How well do first-principles methods describe TlCl (Pm-3m)?

### C12
| source | value | notes |
|---|---|---|
| PBE | 13.2 GPa | calculated |
| vdW-DF3-opt2 | 19.6 GPa | calculated |
| LDA | 29 GPa | calculated |
| rVV10 | 21.8 GPa | calculated |
| PBEsol | 21.3 GPa | calculated |
| PBE0 | 14.2 GPa | calculated |
| r2SCANh | 18.4 GPa | calculated |
| rev-vdW-DF2 | 18.3 GPa | calculated |
| HSE06 | 13.6 GPa | calculated |
| AM05 | 15.2 GPa | calculated |
| r2SCAN | 18.6 GPa | calculated |
| vdW-DF2 | 14.5 GPa | calculated |
| r2SCAN+rVV10 | 22.3 GPa | calculated |
| vdW-DF-cx | 20 GPa | calculated |
| measured | 15.5 GPa | cubic, single crystal, 298 K |

### C44
| source | value | notes |
|---|---|---|
| LAK | 8.2 GPa | calculated |
| r2SCAN | 9.5 GPa | calculated |
| HSE06 | 5.9 GPa | calculated |
| SCAN | 9.8 GPa | calculated |
| vdW-DF3-opt2 | 10.9 GPa | calculated |
| AM05 | 7.4 GPa | calculated |
| r2SCAN+rVV10 | 12.6 GPa | calculated |
| PBEsol | 10.7 GPa | calculated |
| BEEF-vdW | 4.6 GPa | calculated |
| LDA | 14.6 GPa | calculated |
| PBE | 5.3 GPa | calculated |
| PBE0 | 6.4 GPa | calculated |
| BLYP | 1.6 GPa | calculated |
| PET-MAD-S 1.6 (machine-learned potential) | 8.64 GPa | calculated |
| measured | 7.84 GPa | cubic, single crystal, 298 K |
| measured | 7.6 GPa | single crystal |
| measured | 7.69 GPa | cubic, single crystal, 298 K |

### Debye temperature
| source | value | notes |
|---|---|---|
| r2SCAN+rVV10 | 149 K | calculated |
| PET-OMAD-S (machine-learned potential) | 135.3 K | calculated |
| PBEsol | 140.8 K | calculated |
| PBE | 118 K | calculated |
| PET-MAD-S 1.6 (machine-learned potential) | 135.5 K | calculated |
| LDA | 153 K | calculated |
| measured | 126 K | cubic, single crystal |
| measured | 125 K | - |